low-density amorphous structure of InGaZnO4 at 5.53 grams per cubic centimetre, Ga atom (bonded to 4 O; 3.15 Å from the defect) at an O vacancy holding two H (charge +2; as one H on metal and a hydroxyl; the missing O was bonded to 2 In, 1 Ga and 1 Zn; nearest metals Ga at 1.7 Å, Zn at 2.0 Å, In at 2.6 Å, In at 2.9 Å and Ga at 3.1 Å) | r2SCAN (remark: such values missed their lab check; a learned potential made the glass) | ⁷¹Ga quadrupole coupling constant (C_Q) -25.2 MHz | quadrupolar asymmetry 0.77